Simulation summary

We ran PBEsol on HSE06 geometries on the C_Al-V_Al complex in α-Al2O3 (charge 0, spin 1, about C1 symmetry, nucleus: Al with 6 O at 1.81 to 2.05 Å, 10.75 Å from the atom with the most spin) (remark: the ground state is unsure; the isotropic part lacks core polarization) and found that its isotropic ²⁷Al hyperfine coupling a is -7.79 MHz and its axial ²⁷Al hyperfine coupling b (A∥ = a + 2b) is 0.20 MHz.
When the Ge_Al-Ti_Al complex in AlN (charge +1, spin 1/2, about Cs symmetry, nucleus: Al with 4 N at 1.87 to 1.90 Å, 2.97 Å from the atom with the most spin, mean of 2 alike) is calculated with HSE (remark: the isotropic part lacks core polarization), the isotropic ²⁷Al hyperfine coupling a is 4.55 MHz and the axial ²⁷Al hyperfine coupling b (A∥ = a + 2b) is 0.68 MHz.